First-principles data

[r²SCAN] LiBaPu2N4 in Cmcm: magnitude of the Pu spin magnetic moment with spin-orbit coupling = 3.16 μ_B, magnitude of the N spin magnetic moment with spin-orbit coupling = 0.20 μ_B, total spin magnetic moment with spin-orbit coupling = 6.69 μB per formula unit
[r²SCAN] VPd6Tl in P4/mmm: magnitude of the V spin magnetic moment with spin-orbit coupling = 1.59 μ_B
[r2SCAN+rVV10] monoclinic Cs2U2PuTe6 in C2/m: magnitude of the U spin magnetic moment with spin-orbit coupling = 2.35 μ_B, magnitude of the Pu spin magnetic moment with spin-orbit coupling = 4.78 μ_B, total spin magnetic moment with spin-orbit coupling = 9.65 μB per formula unit
[r2SCAN+rVV10] cubic ReP2H8Br6 in Fm-3m: magnitude of the Re spin magnetic moment with spin-orbit coupling = 1.93 μ_B
[r2SCAN+U] TlUWO6 in Imma: magnitude of the U spin magnetic moment with spin-orbit coupling = 0.84 μ_B
[r²SCAN] trigonal PdRhIrO6 in P-31c: magnitude of the Pd spin magnetic moment with spin-orbit coupling = 0.21 μ_B, magnitude of the Rh spin magnetic moment with spin-orbit coupling = 0.34 μ_B, magnitude of the Ir spin magnetic moment with spin-orbit coupling = 0.55 μ_B, magnitude of the O spin magnetic moment with spin-orbit coupling = 0.14 μ_B, total spin magnetic moment with spin-orbit coupling = 1.83 μB per formula unit
[r²SCAN] Hf3TiN in Pm-3m: magnitude of the Ti spin magnetic moment with spin-orbit coupling = 0.91 μ_B
[r2SCAN+U] triclinic LiNpO2(PO4) in P-1: magnitude of the Np spin magnetic moment with spin-orbit coupling = 0.73 μ_B, total spin magnetic moment with spin-orbit coupling = 0.93 μB per formula unit
[r²SCAN] monoclinic Hf4FeCoP2 in Pm: magnitude of the Fe spin magnetic moment with spin-orbit coupling = 1.86 μ_B, magnitude of the Co spin magnetic moment with spin-orbit coupling = 0.17 μ_B
[r²SCAN] Am(CN2)Cl in P21/m: magnitude of the Am spin magnetic moment with spin-orbit coupling = 5.41 μ_B, total spin magnetic moment with spin-orbit coupling = 5.83 μB per formula unit
[r2SCAN+rVV10] triclinic C2H7O8P2Yb in P-1: magnitude of the Yb spin magnetic moment with spin-orbit coupling = 0.87 μ_B, total spin magnetic moment with spin-orbit coupling = 0.92 μB per formula unit
[r2SCAN+U] rhombohedral Ce3NpO8 in R-3m: magnitude of the Np spin magnetic moment with spin-orbit coupling = 2.51 μ_B, total spin magnetic moment with spin-orbit coupling = 2.86 μB per formula unit